Compound; Space group; System; Theory; Remark; Result
monoclinic hafnium oxide; P21/c, No. 14; nitrogen-nitrogen pair (N_O–N_O), charge +3, spin 1/2, on the O site with 3 Hf at a mean 2.08 Å and the O site with 3 Hf at a mean 2.08 Å, about C1 symmetry, nucleus: N with 1 N at 1.18 Å and 3 Hf at 2.33 to 2.84 Å, part of the defect and with the most spin, mean of 2 alike; HSE06 hybrid DFT; -; p-orbital spin population in the atom's PAW sphere 0.246 electrons
Mo 2-mer on clean Si(100) reconstructed p(2×2) with buckled dimers; -; no reaction with the surface; r²SCAN+rVV10; "this method missed its lab check; may include a change of the surface itself; an atom lies within the surface; rests on an intact structure that is metastable against reacting with the surface"; energy of the heaped or upright form less the flat-lying form 1.30 eV
amorphous oxide with a metal composition of In:Ga:Zn = 1:3:6; -; "O atom (bonded to 1 In, 1 Ga and 1 Zn; 3.25 Å from the defect) at an O vacancy holding one H (charge +1; as H on metal; the missing O was bonded to 1 In, 1 Ga and 1 Zn; nearest metals Ga at 2.0 Å, Zn at 2.3 Å, In at 2.7 Å, Zn at 3.3 Å and Zn at 3.5 Å)"; r2SCAN meta-GGA; "such values missed their lab check; a learned potential made the glass; includes a lasting rearrangement of the glass"; "NQCC C_Q for ¹⁷O 4.27 MHz; asymmetry parameter η of the electric field gradient tensor 0.75"
gaseous Rh(SiH2Cl)(C2H4)CpCl; -; -; ωB97X-D3(BJ); -; permanent electric dipole moment (μ) 5.09 D
gaseous SiCpF; -; name: (cyclopentadienyl)fluorosilicon; ωB97X-D3(BJ); -; "shortest central atom–ligand distance d(Si–C) 2.154 Å; largest Si–C separation between centre and ligand 2.810 Å; Si–F distance 1.636 Å; cyclopentadienyl–silicon–fluorine angle 124 °"
β-Si3N4(0001) with 6.0 NH2 and 6.0 NH per nm²; -; B atom (bonded to 3 H, and to N of the surface) of intact adsorbed BH3, coverage 0.67 per nm²; PBEsol ΔSCF on r²SCAN+rVV10 geometries; not checked against measurements; boron 1s core-electron binding energy shift (ΔCEBE) from B bonded to 3 H in gaseous BH3 -5.99 eV
thermal ALD of RuSi on Ru/Si-terminated CsCl-type RuSi(110) from Ru(acac)3, then SiH2I2; -; doses: 10 Pa for 2 s then 100 Pa for 10 s, with 5 s purges, acac: acetylacetonate; a mean-field microkinetic model on RPBE//rev-vdW-DF2 (worse than guessing on published processes); "this model missed its lab check; the model has no sink for the precursor's carbon, so any that stays limits growth; saturation is unsure, as dense layers rebuild the surface; no growth of RuSi; that may be false, as this functional puts deposition too far uphill"; "net Ru loading per cycle at T = 400 °C 0.00 atoms/nm²; net Si loading per cycle at T = 400 °C 0.00 atoms/nm²"
low quartz (silica); -; oxygen self-interstitial (O_i), net magnetization 0 μB (q = 0), 1 μB (q = -1); HSE06 + one-dimensional multiphonon theory; "a lower electronic state was found; from an extrapolated curve; other routes probably dominate; such values missed their lab check badly, and real capture can be far faster"; "σn (direct multiphonon, 300 K, q = 0) 1.6e-22 cm²; σn (direct multiphonon, 150 K, q = 0) 1e-24 cm²; σn (direct multiphonon, 450 K, q = 0) 1.8e-21 cm²; electron capture coefficient Cn at 300 K by direct multiphonon capture, initial charge state 0 2.6e-15 cm³/s; local Arrhenius activation energy of the electron-capture cross-section σn at about 300 K, trap charge 0 before capture 0.17 eV"